Relaxed structures from a DFT study of Y on Nb's site at the 1/2⟨111⟩ screw dislocation in Nb (Im-3m)

They can include metastable forms and reference structures, such as a clean host or a free molecule. Learned potentials proposed many of the starting structures, and made any amorphous part.

The defect in the dipole's cell (Nb404Y), relaxed in PBEsol with the first 222 atoms held:
405
Lattice="20.0833 -20.8592 1.4861 20.0833 20.8592 -1.4861 0 0 8.5031" pbc="T T T"
Nb 20.99 17.399 -1.175
Nb 27.617 10.427 -0.593
Nb 15.645 8.146 -0.403
Nb 23.69 12.772 -0.394
Nb 19.699 5.807 -0.261
Nb 19.711 10.424 -0.332
Nb 19.703 15.042 -0.294
Nb 15.62 3.591 -0.241
Nb 6.013 5.881 -0.106
Nb 15.473 -1.025 0.122
Nb 10.142 3.651 0.221
Nb 10.147 8.156 0.206
Nb 4.822 -1.022 0.353
Nb 26.31 12.783 0.428
Nb 14.277 5.873 0.534
Nb 11.457 -8.085 0.644
Nb 11.462 -3.385 0.558
Nb 18.362 8.129 0.621
Nb 22.372 10.425 0.586
Nb 18.365 12.718 0.604
Nb 22.359 15.099 0.624
Nb 8.775 1.329 0.714
Nb 4.669 3.598 0.686
Nb 18.316 3.533 0.764
Nb 7.535 -5.726 0.917
Nb 14.212 1.311 0.86
Nb 8.76 5.883 1.038
Nb 18.024 -5.757 1.225
Nb 3.562 -3.392 1.203
Nb 7.447 -1.036 1.178
Nb 18.022 -15.104 1.255
Nb 22.016 -12.722 1.275
Nb 18.009 -10.43 1.293
Nb 14.088 -3.372 1.294
Nb 12.903 8.155 1.34
Nb 14.072 -8.076 1.438
Nb 25.001 10.426 1.438
Nb 3.401 1.272 1.47
Nb 12.898 3.611 1.486
Nb 17.011 10.423 1.508
Nb 24.991 15.132 1.475
Nb 17.003 5.857 1.586
Nb 21.045 8.102 1.573
Nb 21.047 12.747 1.558
Nb 10.149 -10.432 1.682
Nb 10.148 -5.739 1.67
Nb 10.145 -1.034 1.655
Nb 20.99 17.399 1.659
Nb 16.892 1.268 1.823
Nb 7.389 3.617 1.793
Nb 20.809 -19.681 2.008
Nb 6.207 -3.37 2.03
Nb 16.736 -3.391 2.119
Nb 12.847 -1.041 2.131
Nb 20.678 -15.047 2.173
Nb 20.67 -10.429 2.211
Nb 11.53 5.879 2.225
Nb 27.617 10.427 2.242
Nb 16.691 -12.777 2.273
Nb 24.733 -12.705 2.3
Nb 16.692 -8.084 2.259
Nb 2.158 -1.094 2.29
Nb 12.761 -5.727 2.421
Nb 6.077 1.315 2.434
Nb 15.645 8.146 2.431
Nb 23.69 12.772 2.44
Nb 12.764 -10.432 2.472
Nb 19.711 10.424 2.502
Nb 19.703 15.042 2.541
Nb 11.511 1.324 2.578
Nb 15.62 3.591 2.593
Nb 19.699 5.807 2.573
Nb 8.84 -8.084 2.707
Nb 6.013 5.881 2.729
Nb 8.831 -3.384 2.768
Nb 15.473 -1.025 2.956
Nb 10.147 8.156 3.04
Nb 19.392 -17.403 3.054
Nb 19.336 -8.107 3.14
Nb 10.142 3.651 3.055
Nb 23.371 -14.994 3.162
Nb 19.334 -12.752 3.156
Nb 15.388 -5.726 3.211
Nb 4.822 -1.022 3.187
Nb 15.38 -10.431 3.275
Nb 26.31 12.783 3.262
Nb 27.473 -12.699 3.39
Nb 11.462 -3.385 3.392
Nb 14.277 5.873 3.369
Nb 22.372 10.425 3.42
Nb 18.365 12.718 3.439
Nb 11.457 -8.085 3.478
Nb 8.775 1.329 3.548
Nb 4.669 3.598 3.52
Nb 18.362 8.129 3.456
Nb 22.359 15.099 3.459
Nb 18.316 3.533 3.599
Nb 14.212 1.311 3.694
Nb 7.535 -5.726 3.752
Nb 8.76 5.883 3.872
Nb 22.059 -17.322 4
Nb 3.562 -3.392 4.038
Nb 7.447 -1.036 4.012
Nb 18.022 -15.104 4.089
Nb 22.016 -12.722 4.109
Nb 18.009 -10.43 4.128
Nb 18.024 -5.757 4.059
Nb 14.088 -3.372 4.128
Nb 12.903 8.155 4.175
Nb 14.072 -8.076 4.272
Nb 3.401 1.272 4.305
Nb 12.898 3.611 4.321
Nb 17.011 10.423 4.342
Nb 25.001 10.426 4.272
Nb 24.991 15.132 4.309
Nb 17.003 5.857 4.421
Nb 21.044 8.102 4.407
Nb 21.047 12.747 4.392
Nb 10.149 -10.432 4.517
Nb 10.148 -5.739 4.504
Nb 10.145 -1.034 4.489
Nb 20.99 17.399 4.494
Nb 7.389 3.617 4.627
Nb 16.892 1.268 4.657
Nb 20.809 -19.681 4.843
Nb 6.207 -3.37 4.864
Nb 20.678 -15.047 5.007
Nb 20.67 -10.429 5.046
Nb 16.736 -3.391 4.953
Nb 12.847 -1.041 4.966
Nb 16.691 -12.777 5.107
Nb 24.733 -12.705 5.135
Nb 16.692 -8.084 5.093
Nb 2.158 -1.094 5.124
Nb 11.53 5.879 5.059
Nb 27.617 10.427 5.076
Nb 12.764 -10.432 5.306
Nb 12.761 -5.727 5.255
Nb 6.077 1.315 5.268
Nb 15.645 8.146 5.265
Nb 19.711 10.424 5.336
Nb 23.69 12.772 5.275
Nb 11.511 1.324 5.412
Nb 15.62 3.591 5.428
Nb 19.699 5.807 5.407
Nb 19.703 15.042 5.375
Nb 8.84 -8.084 5.541
Nb 8.831 -3.384 5.602
Nb 6.013 5.881 5.563
Nb 15.473 -1.025 5.79
Nb 19.392 -17.404 5.888
Nb 10.142 3.651 5.89
Nb 10.147 8.156 5.874
Nb 23.371 -14.994 5.996
Nb 19.334 -12.752 5.99
Nb 19.336 -8.107 5.975
Nb 15.388 -5.726 6.045
Nb 4.822 -1.022 6.022
Nb 15.38 -10.431 6.11
Nb 26.31 12.783 6.096
Nb 27.473 -12.699 6.225
Nb 11.462 -3.385 6.226
Nb 14.277 5.873 6.203
Nb 11.457 -8.085 6.313
Nb 18.362 8.129 6.29
Nb 22.372 10.425 6.254
Nb 18.365 12.718 6.273
Nb 22.359 15.099 6.293
Nb 8.775 1.329 6.382
Nb 18.316 3.533 6.433
Nb 4.669 3.598 6.355
Nb 14.212 1.311 6.529
Nb 7.535 -5.726 6.586
Nb 8.76 5.883 6.706
Nb 22.059 -17.322 6.834
Nb 7.447 -1.036 6.847
Nb 18.022 -15.104 6.923
Nb 22.016 -12.722 6.943
Nb 18.024 -5.757 6.894
Nb 3.562 -3.392 6.872
Nb 18.009 -10.43 6.962
Nb 14.088 -3.372 6.962
Nb 12.903 8.155 7.009
Nb 14.072 -8.075 7.106
Nb 3.401 1.272 7.139
Nb 25.001 10.426 7.107
Nb 24.991 15.132 7.143
Nb 12.898 3.611 7.155
Nb 21.045 8.102 7.242
Nb 17.011 10.423 7.177
Nb 21.047 12.747 7.226
Nb 10.148 -5.739 7.339
Nb 10.145 -1.034 7.324
Nb 17.003 5.857 7.255
Nb 10.149 -10.432 7.351
Nb 16.892 1.268 7.491
Nb 7.389 3.617 7.461
Nb 20.809 -19.681 7.677
Nb 6.207 -3.37 7.699
Nb 20.678 -15.047 7.841
Nb 16.736 -3.391 7.787
Nb 12.847 -1.041 7.8
Nb 16.691 -12.777 7.942
Nb 20.67 -10.429 7.88
Nb 16.692 -8.084 7.927
Nb 11.53 5.879 7.894
Nb 24.733 -12.705 7.969
Nb 2.158 -1.094 7.958
Nb 12.764 -10.432 8.14
Nb 12.761 -5.727 8.089
Nb 6.077 1.315 8.103
Nb 11.511 1.324 8.247
Nb 8.84 -8.084 8.375
Nb 8.831 -3.384 8.437
Nb 19.392 -17.403 8.723
Nb 23.371 -14.994 8.831
Nb 19.334 -12.752 8.824
Nb 19.336 -8.107 8.809
Nb 15.38 -10.431 8.944
Nb 15.388 -5.726 8.88
Nb 27.473 -12.699 9.059
Nb 22.059 -17.322 9.669
Nb 11.53 10.418 -0.648
Nb 23.688 8.083 -0.382
Nb 15.655 12.694 -0.414
Nb 34.183 3.369 -0.152
Nb 19.564 1.177 -0.066
Nb 19.574 19.677 -0.129
Nb 30.276 1.095 0.174
Nb 30.234 5.745 0.199
Nb 27.463 -3.69 0.433
Nb 36.983 -1.273 0.411
Nb 26.31 8.074 0.436
Nb 14.281 10.419 0.456
Nb 26.277 3.393 0.579
Nb 22.355 5.756 0.649
Nb 32.934 1.038 0.701
Nb 36.824 3.39 0.675
Nb 18.324 17.319 0.714
Nb 31.635 -5.909 0.866
Nb 22.23 1.09 0.861
Nb 26.145 -1.312 1.031
Nb 18.136 -1.094 1.018
Nb 32.85 5.724 0.96
Nb 22.056 -3.544 1.115
Nb 35.72 -3.612 1.203
Nb 28.928 8.087 1.23
Nb 22.017 -8.136 1.258
Nb 31.664 -1.318 1.254
Nb 28.925 3.391 1.29
Nb 12.914 12.69 1.338
Nb 14.073 -12.786 1.449
Nb 26.101 -10.431 1.429
Nb 26.094 -5.896 1.355
Nb 35.562 1.024 1.526
Nb 24.993 5.726 1.489
Nb 17.016 14.986 1.557
Nb 30.241 -8.177 1.689
Nb 30.273 -3.695 1.696
Nb 24.893 1.027 1.747
Nb 20.982 3.455 1.701
Nb 20.807 -1.185 1.947
Nb 31.558 3.388 1.933
Nb 34.382 -5.897 2
Nb 31.544 8.081 2.005
Nb 20.678 -5.815 2.141
Nb 24.753 -3.605 2.12
Nb 11.531 10.421 2.187
Nb 24.735 -8.151 2.282
Nb 28.899 -1.399 2.256
Nb 34.316 -1.323 2.295
Nb 27.627 5.735 2.282
Nb 38.228 1.091 2.424
Nb 15.651 12.695 2.421
Nb 28.856 -10.436 2.539
Nb 28.859 -5.906 2.51
Nb 27.534 1.024 2.544
Nb 23.687 8.085 2.451
Nb 23.637 3.392 2.584
Nb 34.182 3.37 2.684
Nb 19.575 19.676 2.705
Nb 19.566 1.177 2.768
Nb 23.479 -1.274 2.886
Nb 33.006 -3.632 2.959
Nb 19.39 -3.458 3.01
Nb 30.253 1.036 2.995
Nb 30.235 5.74 3.031
Nb 23.37 -5.862 3.13
Nb 15.392 -15.134 3.237
Nb 23.369 -10.43 3.205
Nb 27.478 -3.645 3.247
Nb 36.984 -1.274 3.243
Nb 26.307 8.076 3.268
Nb 14.283 10.416 3.288
Nb 27.479 -8.167 3.378
Nb 26.29 3.381 3.399
Nb 32.93 1.029 3.533
Nb 36.824 3.389 3.509
Nb 22.356 5.759 3.481
Nb 18.325 17.319 3.549
Nb 31.634 -5.897 3.698
Nb 22.235 1.093 3.693
Nb 26.14 -1.306 3.84
Nb 32.849 5.722 3.795
Nb 22.059 -3.544 3.948
Nb 18.137 -1.094 3.852
Nb 35.72 -3.606 4.039
Nb 22.017 -8.137 4.091
Nb 31.627 -1.323 4.067
Nb 28.915 3.392 4.117
Nb 28.925 8.086 4.063
Nb 26.098 -5.884 4.185
Nb 12.912 12.691 4.171
Nb 14.072 -12.786 4.285
Nb 26.101 -10.431 4.262
Nb 24.992 5.729 4.323
Nb 35.568 1.022 4.357
Nb 17.018 14.988 4.391
Nb 30.235 -8.169 4.519
Nb 30.234 -3.653 4.531
Nb 20.983 3.457 4.535
Nb 24.893 1.038 4.572
Nb 34.383 -5.887 4.83
Nb 20.809 -1.184 4.782
Nb 31.551 3.388 4.763
Nb 31.543 8.079 4.839
Nb 28.834 -1.277 4.867
Nb 20.678 -5.815 4.974
Nb 24.749 -3.597 4.959
Nb 11.529 10.421 5.02
Nb 24.732 -8.153 5.117
Nb 34.319 -1.318 5.125
Nb 27.618 5.737 5.112
Nb 28.85 -5.898 5.337
Nb 38.228 1.09 5.259
Nb 23.688 8.084 5.284
Nb 15.651 12.698 5.253
Nb 28.854 -10.436 5.372
Nb 27.517 1.081 5.382
Nb 23.634 3.401 5.414
Nb 34.181 3.364 5.515
Nb 19.575 19.676 5.54
Nb 19.566 1.177 5.601
Nb 23.469 -1.271 5.718
Nb 33.008 -3.623 5.787
Nb 19.391 -3.458 5.844
Nb 30.276 1.071 5.807
Nb 30.23 5.743 5.866
Nb 23.368 -10.43 6.039
Nb 23.368 -5.865 5.962
Nb 15.393 -15.135 6.071
Nb 27.474 -3.64 6.056
Nb 36.986 -1.274 6.078
Nb 26.309 8.08 6.104
Nb 14.28 10.421 6.122
Nb 27.473 -8.17 6.211
Nb 26.279 3.388 6.232
Nb 36.824 3.389 6.344
Nb 22.353 5.759 6.316
Nb 32.94 1.027 6.364
Nb 18.326 17.318 6.383
Nb 31.638 -5.914 6.52
Nb 22.232 1.095 6.529
Nb 32.849 5.721 6.627
Nb 26.102 -1.297 6.654
Nb 18.137 -1.094 6.686
Nb 22.058 -3.546 6.788
Nb 22.016 -8.137 6.926
Nb 35.724 -3.608 6.871
Nb 31.674 -1.332 6.883
Nb 28.926 8.088 6.898
Nb 26.097 -5.884 7.02
Nb 28.918 3.405 6.955
Nb 12.917 12.683 7.009
Nb 14.072 -12.788 7.119
Nb 26.1 -10.432 7.096
Nb 35.568 1.023 7.193
Nb 24.988 5.735 7.155
Nb 17.018 14.987 7.225
Nb 30.234 -8.177 7.355
Nb 30.301 -3.771 7.352
Nb 24.88 1.042 7.407
Nb 20.981 3.456 7.37
Nb 20.804 -1.185 7.619
Nb 31.555 3.392 7.597
Nb 34.384 -5.894 7.668
Nb 31.543 8.081 7.673
Nb 20.676 -5.816 7.809
Nb 24.753 -3.599 7.792
Y 28.891 -1.313 7.812
Nb 24.732 -8.156 7.947
Nb 27.622 5.739 7.948
Nb 34.319 -1.322 7.964
Nb 38.228 1.091 8.093
Nb 28.855 -10.438 8.206
Nb 28.856 -5.916 8.179
Nb 27.462 1.144 8.221
Nb 23.631 3.395 8.252
Nb 33.015 -3.635 8.625
Nb 23.478 -1.274 8.555
Nb 19.389 -3.459 8.678
Nb 23.367 -5.862 8.793
Nb 15.393 -15.135 8.905
Nb 23.369 -10.428 8.874
Nb 27.48 -8.172 9.045

The defect in the dipole's cell (Nb404Y), relaxed in PBEsol with the first 222 atoms held:
405
Lattice="20.0833 -20.8592 1.4861 20.0833 20.8592 -1.4861 0 0 8.5031" pbc="T T T"
Nb 20.99 17.399 -1.175
Nb 11.526 10.426 -0.655
Nb 15.645 8.146 -0.403
Nb 15.648 12.7 -0.422
Nb 23.69 12.772 -0.394
Nb 19.711 10.424 -0.332
Nb 19.703 15.042 -0.294
Nb 15.62 3.591 -0.241
Nb 6.013 5.881 -0.106
Nb 19.572 19.676 -0.13
Nb 15.473 -1.025 0.122
Nb 10.142 3.651 0.221
Nb 10.147 8.156 0.206
Nb 4.822 -1.022 0.353
Nb 26.31 12.783 0.428
Nb 14.277 5.873 0.534
Nb 14.278 10.423 0.451
Nb 11.457 -8.085 0.644
Nb 11.462 -3.385 0.558
Nb 18.362 8.129 0.621
Nb 18.365 12.718 0.604
Nb 22.359 15.099 0.624
Nb 8.775 1.329 0.714
Nb 4.669 3.598 0.686
Nb 18.322 17.317 0.713
Nb 7.535 -5.726 0.917
Nb 14.212 1.311 0.86
Nb 8.76 5.883 1.038
Nb 18.024 -5.757 1.225
Nb 3.562 -3.392 1.203
Nb 7.447 -1.036 1.178
Nb 18.022 -15.104 1.255
Nb 22.016 -12.722 1.275
Nb 18.009 -10.43 1.293
Nb 14.088 -3.372 1.294
Nb 12.903 8.155 1.34
Nb 26.103 -10.428 1.428
Nb 14.072 -8.076 1.438
Nb 3.401 1.272 1.47
Nb 12.898 3.611 1.486
Nb 17.011 10.423 1.508
Nb 24.991 15.132 1.475
Nb 17.003 5.857 1.586
Nb 21.047 12.747 1.558
Nb 17.01 14.989 1.551
Nb 10.148 -5.739 1.67
Nb 10.145 -1.034 1.655
Nb 20.99 17.399 1.659
Nb 7.389 3.617 1.793
Nb 20.809 -19.681 2.008
Nb 6.207 -3.37 2.03
Nb 16.736 -3.391 2.119
Nb 12.847 -1.041 2.131
Nb 20.678 -15.047 2.173
Nb 20.67 -10.429 2.211
Nb 11.53 5.879 2.225
Nb 11.526 10.426 2.18
Nb 16.691 -12.777 2.273
Nb 24.733 -12.705 2.3
Nb 16.692 -8.084 2.259
Nb 2.158 -1.094 2.29
Nb 12.761 -5.727 2.421
Nb 6.077 1.315 2.434
Nb 15.645 8.146 2.431
Nb 15.648 12.7 2.413
Nb 23.69 12.772 2.44
Nb 28.855 -10.43 2.534
Nb 19.711 10.424 2.502
Nb 19.703 15.042 2.541
Nb 11.511 1.324 2.578
Nb 15.62 3.591 2.593
Nb 8.84 -8.084 2.707
Nb 6.013 5.881 2.729
Nb 19.572 19.676 2.705
Nb 8.831 -3.384 2.768
Nb 15.473 -1.025 2.956
Nb 10.147 8.156 3.04
Nb 19.392 -17.403 3.054
Nb 19.336 -8.107 3.14
Nb 10.142 3.651 3.055
Nb 23.371 -14.994 3.162
Nb 19.334 -12.752 3.156
Nb 23.37 -10.428 3.205
Nb 15.388 -5.726 3.211
Nb 4.822 -1.022 3.187
Nb 15.38 -10.431 3.275
Nb 14.278 10.423 3.285
Nb 26.31 12.783 3.262
Nb 27.473 -12.699 3.39
Nb 11.462 -3.385 3.392
Nb 14.277 5.873 3.369
Nb 18.365 12.718 3.439
Nb 11.457 -8.085 3.478
Nb 8.775 1.329 3.548
Nb 4.669 3.598 3.52
Nb 18.362 8.129 3.456
Nb 22.359 15.099 3.459
Nb 18.322 17.317 3.547
Nb 14.212 1.311 3.694
Nb 7.535 -5.726 3.752
Nb 8.76 5.883 3.872
Nb 22.059 -17.322 4
Nb 3.562 -3.392 4.038
Nb 7.447 -1.036 4.012
Nb 18.022 -15.104 4.089
Nb 22.016 -12.722 4.109
Nb 18.009 -10.43 4.128
Nb 18.024 -5.757 4.059
Nb 14.088 -3.372 4.128
Nb 12.903 8.155 4.175
Nb 26.103 -10.428 4.262
Nb 14.072 -8.076 4.272
Nb 3.401 1.272 4.305
Nb 12.898 3.611 4.321
Nb 17.011 10.423 4.342
Nb 24.991 15.132 4.309
Nb 17.003 5.857 4.421
Nb 21.047 12.747 4.392
Nb 17.01 14.989 4.386
Nb 10.148 -5.739 4.504
Nb 10.145 -1.034 4.489
Nb 20.99 17.399 4.494
Nb 7.389 3.617 4.627
Nb 20.809 -19.681 4.843
Nb 6.207 -3.37 4.864
Nb 20.678 -15.047 5.007
Nb 20.67 -10.429 5.046
Nb 16.736 -3.391 4.953
Nb 12.847 -1.041 4.966
Nb 11.526 10.426 5.014
Nb 16.691 -12.777 5.107
Nb 24.733 -12.705 5.135
Nb 16.692 -8.084 5.093
Nb 2.158 -1.094 5.124
Nb 11.53 5.879 5.059
Nb 15.648 12.7 5.247
Nb 12.761 -5.727 5.255
Nb 6.077 1.315 5.268
Nb 15.645 8.146 5.265
Nb 19.711 10.424 5.336
Nb 23.69 12.772 5.275
Nb 28.855 -10.43 5.368
Nb 11.511 1.324 5.412
Nb 15.62 3.591 5.428
Nb 19.703 15.042 5.375
Nb 8.84 -8.084 5.541
Nb 19.572 19.676 5.539
Nb 8.831 -3.384 5.602
Nb 6.013 5.881 5.563
Nb 15.473 -1.025 5.79
Nb 19.392 -17.404 5.888
Nb 10.142 3.651 5.89
Nb 10.147 8.156 5.874
Nb 23.371 -14.994 5.996
Nb 19.334 -12.752 5.99
Nb 23.37 -10.427 6.039
Nb 19.336 -8.107 5.975
Nb 15.388 -5.726 6.045
Nb 4.822 -1.022 6.022
Nb 15.38 -10.431 6.11
Nb 14.278 10.423 6.12
Nb 26.31 12.783 6.096
Nb 27.473 -12.699 6.225
Nb 11.462 -3.385 6.226
Nb 14.277 5.873 6.203
Nb 11.457 -8.085 6.313
Nb 18.362 8.129 6.29
Nb 18.365 12.718 6.273
Nb 22.359 15.099 6.293
Nb 8.775 1.329 6.382
Nb 4.669 3.598 6.355
Nb 18.322 17.317 6.382
Nb 14.212 1.311 6.529
Nb 7.535 -5.726 6.586
Nb 8.76 5.883 6.706
Nb 22.059 -17.322 6.834
Nb 7.447 -1.036 6.847
Nb 18.022 -15.104 6.923
Nb 22.016 -12.722 6.943
Nb 18.024 -5.757 6.894
Nb 3.562 -3.392 6.872
Nb 18.009 -10.43 6.962
Nb 14.088 -3.372 6.962
Nb 12.903 8.155 7.009
Nb 26.103 -10.428 7.097
Nb 14.072 -8.075 7.106
Nb 3.401 1.272 7.139
Nb 24.991 15.132 7.143
Nb 12.898 3.611 7.155
Nb 17.011 10.423 7.177
Nb 21.047 12.747 7.226
Nb 17.01 14.989 7.22
Nb 10.148 -5.739 7.339
Nb 10.145 -1.034 7.324
Nb 17.003 5.857 7.255
Nb 7.389 3.617 7.461
Nb 20.809 -19.681 7.677
Nb 6.207 -3.37 7.699
Nb 20.678 -15.047 7.841
Nb 16.736 -3.391 7.787
Nb 12.847 -1.041 7.8
Nb 16.691 -12.777 7.942
Nb 20.67 -10.429 7.88
Nb 16.692 -8.084 7.927
Nb 11.53 5.879 7.894
Nb 24.733 -12.705 7.969
Nb 2.158 -1.094 7.958
Nb 12.761 -5.727 8.089
Nb 6.077 1.315 8.103
Nb 28.855 -10.43 8.202
Nb 11.511 1.324 8.247
Nb 8.84 -8.084 8.375
Nb 8.831 -3.384 8.437
Nb 19.392 -17.403 8.723
Nb 23.371 -14.994 8.831
Nb 19.334 -12.752 8.824
Nb 19.336 -8.107 8.809
Nb 15.38 -10.431 8.944
Nb 23.37 -10.427 8.874
Nb 15.388 -5.726 8.88
Nb 27.473 -12.699 9.059
Nb 22.059 -17.322 9.669
Nb 27.619 10.436 -0.596
Nb 23.685 8.092 -0.392
Nb 19.692 5.812 -0.263
Nb 34.185 3.374 -0.172
Nb 19.558 1.176 -0.057
Nb 30.408 1.009 0.077
Nb 30.228 5.734 0.185
Nb 27.492 -3.643 0.45
Nb 36.987 -1.274 0.404
Nb 26.312 8.087 0.429
Nb 26.229 3.452 0.59
Nb 22.344 5.762 0.645
Nb 22.372 10.429 0.583
Nb 32.96 1.023 0.689
Nb 36.824 3.389 0.669
Nb 18.31 3.534 0.768
Nb 31.627 -5.899 0.867
Nb 22.226 1.086 0.871
Nb 32.849 5.723 0.949
Nb 18.132 -1.096 1.022
Nb 22.052 -3.541 1.122
Nb 26.149 -1.38 1.11
Nb 35.724 -3.61 1.195
Nb 31.642 -1.357 1.187
Nb 28.924 8.092 1.222
Nb 22.02 -8.133 1.26
Nb 28.924 3.38 1.273
Nb 12.911 12.69 1.327
Nb 14.071 -12.786 1.446
Nb 26.109 -5.883 1.357
Nb 25.001 10.431 1.432
Nb 35.565 1.021 1.511
Nb 24.981 5.748 1.497
Nb 21.042 8.108 1.568
Nb 10.152 -10.43 1.678
Nb 30.238 -8.168 1.684
Nb 30.251 -3.658 1.687
Nb 20.972 3.458 1.709
Nb 24.864 1.024 1.765
Nb 16.888 1.268 1.826
Nb 31.551 3.384 1.91
Nb 34.373 -5.894 1.992
Nb 20.796 -1.19 1.955
Nb 31.54 8.075 1.999
Nb 20.683 -5.815 2.144
Nb 24.751 -3.601 2.15
Nb 27.618 10.436 2.239
Nb 24.736 -8.151 2.288
Nb 28.891 -1.388 2.305
Nb 34.317 -1.332 2.28
Nb 27.615 5.74 2.269
Nb 38.229 1.091 2.422
Nb 23.687 8.087 2.445
Nb 12.765 -10.432 2.469
Nb 28.859 -5.898 2.515
Nb 27.471 1.034 2.649
Nb 23.621 3.399 2.589
Nb 19.693 5.812 2.572
Nb 34.176 3.366 2.667
Nb 19.563 1.176 2.773
Nb 33.006 -3.63 2.933
Nb 23.47 -1.277 2.908
Nb 30.254 1.028 2.924
Nb 19.386 -3.462 3.012
Nb 30.227 5.738 3.015
Nb 23.379 -5.861 3.133
Nb 15.393 -15.135 3.232
Nb 36.983 -1.272 3.238
Nb 27.489 -3.625 3.279
Nb 26.311 8.087 3.267
Nb 27.478 -8.165 3.382
Nb 26.268 3.391 3.402
Nb 22.371 10.431 3.417
Nb 32.929 1.018 3.521
Nb 36.822 3.387 3.501
Nb 22.346 5.761 3.483
Nb 18.31 3.533 3.602
Nb 31.623 -5.892 3.698
Nb 22.224 1.088 3.704
Nb 32.847 5.719 3.783
Nb 26.15 -1.332 3.916
Nb 18.134 -1.093 3.858
Nb 35.724 -3.608 4.028
Nb 22.057 -3.54 3.962
Nb 31.616 -1.338 4.011
Nb 22.02 -8.135 4.094
Nb 28.926 3.407 4.088
Nb 28.925 8.087 4.055
Nb 26.106 -5.878 4.192
Nb 12.911 12.688 4.16
Nb 14.071 -12.788 4.28
Nb 35.562 1.02 4.343
Nb 24.986 5.74 4.321
Nb 25 10.432 4.266
Nb 21.042 8.109 4.402
Nb 10.152 -10.431 4.513
Nb 30.236 -8.163 4.519
Nb 30.252 -3.648 4.516
Nb 20.976 3.462 4.54
Nb 24.879 1.037 4.594
Nb 16.886 1.268 4.659
Nb 31.557 3.379 4.735
Nb 34.368 -5.89 4.826
Nb 20.798 -1.192 4.785
Nb 31.542 8.078 4.834
Nb 20.682 -5.816 4.978
Nb 24.752 -3.591 4.984
Nb 24.735 -8.151 5.121
Nb 28.884 -1.36 5.137
Nb 34.318 -1.325 5.107
Nb 27.617 5.743 5.105
Nb 27.619 10.435 5.072
Nb 12.766 -10.433 5.303
Nb 28.853 -5.888 5.343
Nb 27.52 1.097 5.284
Nb 38.227 1.09 5.255
Nb 23.688 8.088 5.28
Nb 23.626 3.407 5.423
Nb 19.693 5.812 5.406
Nb 34.186 3.366 5.496
Nb 19.565 1.178 5.61
Nb 23.471 -1.277 5.742
Nb 30.294 1.035 5.748
Nb 33.011 -3.625 5.762
Nb 19.385 -3.463 5.845
Nb 30.236 5.744 5.849
Nb 23.379 -5.859 5.968
Nb 15.394 -15.135 6.064
Nb 27.481 -3.624 6.105
Nb 36.989 -1.274 6.072
Nb 26.31 8.088 6.099
Nb 27.477 -8.164 6.215
Nb 26.272 3.407 6.232
Nb 36.826 3.389 6.336
Nb 22.347 5.767 6.314
Nb 22.371 10.429 6.251
Nb 32.939 1.023 6.351
Nb 18.311 3.533 6.436
Nb 31.624 -5.896 6.53
Nb 22.214 1.089 6.529
Nb 32.852 5.72 6.619
Nb 26.166 -1.325 6.727
Nb 18.135 -1.094 6.691
Nb 22.051 -3.543 6.794
Nb 31.646 -1.351 6.838
Nb 22.019 -8.135 6.928
Nb 35.726 -3.608 6.862
Nb 28.961 3.424 6.901
Nb 28.924 8.091 6.895
Nb 26.104 -5.882 7.026
Nb 12.91 12.691 6.993
Nb 14.071 -12.788 7.113
Nb 25.001 10.434 7.101
Nb 35.57 1.02 7.175
Nb 24.989 5.738 7.156
Nb 21.042 8.108 7.237
Nb 10.152 -10.431 7.347
Nb 30.265 -3.678 7.349
Nb 30.236 -8.166 7.351
Nb 24.793 1.042 7.402
Nb 20.974 3.463 7.378
Nb 16.889 1.267 7.493
Nb 20.797 -1.193 7.625
Nb 31.569 3.384 7.567
Nb 34.372 -5.893 7.66
Nb 31.542 8.078 7.67
Nb 20.681 -5.816 7.812
Nb 24.755 -3.591 7.812
Nb 34.325 -1.331 7.94
Nb 27.62 5.741 7.942
Nb 24.735 -8.152 7.956
Nb 28.968 -1.494 7.988
Nb 12.765 -10.433 8.137
Nb 38.227 1.09 8.092
Nb 28.852 -5.903 8.182
Y 27.578 0.997 8.216
Nb 23.622 3.404 8.259
Nb 33.015 -3.635 8.604
Nb 23.471 -1.28 8.574
Nb 19.386 -3.463 8.68
Nb 23.378 -5.862 8.8
Nb 15.394 -15.134 8.899
Nb 27.478 -8.166 9.05
